β-Si3N4(0001) with 6.0 OH and 6.0 NH per nm², carrying the product of Ru(chd)(CO)3 → Ru(chd)(CO)2* + CO, H2 adsorbed, 1.50 nm² cell by r2SCAN+rVV10 (remark: the reference surface relaxed to a lower form; the slab has a lower form) => shortest H_mol···H_surf contact 2.35 Å, net QTAIM (Bader) charge of the adsorbed species 0.01 e
Si(100)-(2×1), with one H on each dimer atom, carrying the product of Si-H* + Ru(C6H6)(chd) → Si-Ru(C6H6)(chd·H)*, H2 adsorbed, 1.18 nm² cell by r2SCAN+rVV10 => shortest H_mol···H_surf contact 2.52 Å
TiN(111), with a full layer of O in the places of the next N, and H on one O in three, carrying the product of O-H* + Mo(MeCp)(CO)2(NO) → O-Mo(CO)2(NO)* + MeCpH, H2 adsorbed, 0.93 nm² cell by r2SCAN+rVV10 => shortest H_mol···H_surf contact 2.13 Å, net QTAIM (Bader) charge of the adsorbed species 0.01 e